[HSE06] Cu2Co in P-3m1 (remark: doubtful): E_form = 0.10 eV atom⁻¹
[HSE06+D3(BJ)] monoclinic HfPtS3Se in Cm: E_form = -1.18 eV atom⁻¹